Relaxed structures from a DFT study of Sn on Hf's site next to Ti on Hf's site in HfO2 (P21/c)

They can include metastable forms, forms that only their symmetry keeps from distorting, and reference structures, such as a clean host or a free molecule. Many lattices were held, and may come from another functional. Learned potentials proposed many of the starting structures, and made any amorphous part.

A supercell with the defect (46 Hf, 96 O, 1 Sn and 1 Ti atoms, charge +1, net moment 1 μB), relaxed in HSE06:
144
Lattice="-4.2489 10.3633 -5.2169 4.2489 10.3633 5.2169 11.0918 -5.1816 -5.2374" pbc="T T T"
Sn 7.781 5.314 -8.926
O 6.311 6.494 -7.943
O 6.691 3.869 -7.734
O 6.623 9.037 -7.725
O 8.506 0.926 -7.064
O 3.391 6.081 -7.051
O 8.467 11.21 -7.026
O 8.644 6.023 -6.947
Hf 5.073 4.966 -6.754
Hf 5.06 10.163 -6.769
Hf 7.311 2.389 -6.327
Hf 2.184 7.561 -6.309
Hf 7.243 7.629 -6.275
O 9.048 3.638 -6.058
O 9.027 8.579 -6.086
O 9.015 -1.698 -6.029
O 3.907 3.469 -6.03
O -1.222 8.669 -5.99
O 3.901 8.662 -6.018
O 10.819 -3.897 -5.389
O 5.764 1.268 -5.36
O 10.843 1.269 -5.357
O 10.854 6.34 -5.392
O 5.721 6.442 -5.353
O 10.858 11.622 -5.355
O 0.623 6.436 -5.341
O 0.62 11.618 -5.332
O 5.743 11.612 -5.344
O 6.22 3.93 -5.124
O 1.097 9.1 -5.085
O 6.224 9.094 -5.123
O 8.079 1.746 -4.477
O 8.032 6.891 -4.451
O 2.932 6.888 -4.427
O -2.218 12.061 -4.366
O 2.935 12.069 -4.433
O 8.049 12.089 -4.432
Hf 9.78 -2.38 -4.165
Hf 9.758 7.969 -4.162
Hf 9.756 13.173 -4.162
Hf 4.648 2.805 -4.147
Hf 9.784 2.829 -4.141
Hf -0.469 7.983 -4.131
Hf 4.628 7.986 -4.132
Hf -0.476 13.15 -4.122
Hf 4.649 13.172 -4.146
Hf 6.881 0.23 -3.72
Hf 11.983 0.218 -3.709
Hf 1.756 5.388 -3.699
Hf 6.862 5.392 -3.693
Hf 11.984 5.397 -3.722
Hf 1.746 10.589 -3.691
Hf 6.873 10.585 -3.7
Hf 11.979 10.582 -3.715
Hf 6.874 15.768 -3.708
O 8.588 -0.864 -3.434
O 3.467 4.291 -3.406
O 8.579 4.3 -3.412
O 3.451 9.476 -3.404
O 8.596 9.481 -3.447
O 3.472 14.667 -3.413
O 8.604 14.679 -3.42
O -1.582 9.494 -3.317
O 10.415 6.523 -2.758
O 5.306 1.336 -2.741
O 10.423 1.355 -2.741
O 0.208 6.525 -2.729
O 5.3 6.513 -2.729
O 0.161 11.666 -2.705
O 5.308 11.697 -2.735
O 10.426 11.72 -2.736
O 5.316 16.883 -2.734
O 5.785 -1.324 -2.499
O 0.656 3.844 -2.498
O 5.781 3.848 -2.503
O 10.9 3.854 -2.521
O 5.778 9.031 -2.513
O 10.901 9.041 -2.511
O 0.661 14.19 -2.505
O 5.789 14.215 -2.506
O 0.644 9.05 -2.437
O 2.495 0.877 -1.811
O 7.621 0.901 -1.85
O 2.499 6.032 -1.807
O 7.62 6.063 -1.828
O 12.717 6.058 -1.839
O 2.504 11.24 -1.819
O 7.624 11.239 -1.837
O 2.505 16.427 -1.823
Hf 4.213 -0.213 -1.53
Hf 4.208 4.946 -1.52
Hf -0.896 4.972 -1.529
Hf 9.329 4.968 -1.54
Ti -0.766 10.04 -1.482
Hf 4.216 10.144 -1.533
Hf 9.334 10.145 -1.544
Hf -0.893 15.325 -1.539
Hf 4.213 15.321 -1.534
Hf 1.305 2.369 -1.089
Hf 6.433 2.381 -1.088
Hf 11.556 2.375 -1.098
Hf 1.342 7.537 -1.076
Hf 6.436 7.555 -1.091
Hf 11.556 7.563 -1.101
Hf 1.306 12.713 -1.094
Hf 6.436 12.735 -1.096
Hf 1.333 17.916 -1.093
O 3.027 3.439 -0.779
O 8.151 3.472 -0.802
O 13.29 3.452 -0.829
O 3.048 8.635 -0.803
O 8.152 8.653 -0.814
O 3.025 13.827 -0.808
O 4.874 6.431 -0.118
O 9.997 6.441 -0.133
O 4.871 11.62 -0.126
O 0.236 3.937 0.117
O 5.341 3.914 0.111
O 10.471 3.924 0.096
O 0.249 9.087 0.093
O 5.352 9.106 0.109
O 10.459 9.115 0.101
O 0.209 14.272 0.108
O 5.345 14.283 0.105
O 0.247 19.503 0.122
O 2.063 6.902 0.809
O 7.187 6.892 0.784
O 12.312 6.899 0.78
O 2.042 12.096 0.797
O 7.193 12.066 0.775
O 2.065 17.271 0.794
Hf 3.79 7.989 1.083
Hf 8.897 7.993 1.072
Hf 3.77 13.173 1.068
Hf 6.006 5.392 1.513
Hf 6.006 10.579 1.518
O 2.605 4.312 1.803
O 2.61 9.499 1.793
O 7.714 9.478 1.815
O 2.601 14.682 1.807
O 4.436 6.501 2.491
O 4.439 11.697 2.476
O 4.911 9.022 2.722
Hf 3.345 10.167 3.676
